Calculated properties

Task: estimate the r2SCAN meta-GGA result for the orthorhombic La₂O₇Ti₂(010) surface [Cmc2₁].
Answer: semilocal electron affinity 3.37 eV and semilocal ionisation energy 6.73 eV

Q: What does r2SCAN meta-GGA give for the Ca₂Ga₃(151) surface [Fdd2]?
A: The surface energy is 0.90 J/m2.